{"formula": "K3BiTe3", "sg": "P213", "xc": "r²SCAN+rVV10", "electron band mass [m_e]": 2.20}
{"formula": "C12H12Cu2N8", "sg": "P21/c", "xc": "r²SCAN+rVV10", "ΔHf [eV atom⁻¹]": 0.04}